Computed values

orthorhombic Sc4Sb3Se (201) surface [Cmmm] / DFT-r2SCAN / surface energy: 0.51 J/m2
monoclinic Ag2HgSnTe2S2 (100) surface [C2] / DFT-r2SCAN (remark: may be polar) / surface energy: 0.58 J/m2
tetragonal Ti2CoAl8 (112) surface [P4/mmm], spin-paired calculation / DFT-r2SCAN / surface energy: 1.51 J/m2
tetragonal Hf3Se2 (001) surface [I4/mmm] / r²SCAN+rVV10 / surface energy: 0.26 J/m2
rhombohedral YBiO3 (11-20) surface [R3c] / DFT-r2SCAN (remark: perhaps lowered by a distortion) / surface energy: 0.88 J/m2
Zr2AlN MAX phase (10-11) surface / DFT-PBEsol / surface energy: 1.88 J/m2
BaHgO2 [R-3m], (01-12) surface / DFT-r2SCAN / surface energy: 0.30 J/m2
rhombohedral ScInS3 (11-20) surface [R3c] / DFT-r2SCAN / surface energy: 0.66 J/m2
triclinic MnFe4Ga (1-22) surface [P-1] / DFT-r2SCAN / surface energy: 2.03 J/m2
orthorhombic LiCaTa2O6F (011) surface [Imma] / DFT-r2SCAN / surface energy: 1.15 J/m2
G-phase Hf6Co16Ge7 (110) surface / DFT-r2SCAN / surface energy: 2.12 J/m2
orthorhombic Na2Ga2GeS6 (101) surface [Fdd2] / r²SCAN+rVV10 / surface energy: 0.50 J/m2
orthorhombic Y4BiS2 (012) surface [Cmcm] / DFT-r2SCAN / surface energy: 0.92 J/m2
monoclinic BaMo3O10 (001) surface [P21/c] / DFT-r2SCAN (remark: perhaps lowered by a distortion) / surface energy: 0.32 J/m2
orthorhombic RbCuBr2 (150) surface [Cmcm] / r²SCAN+rVV10 / surface energy: 0.23 J/m2
orthorhombic Mn2CuAl3 (151) surface [Cmmm] / DFT-r2SCAN / surface energy: 1.70 J/m2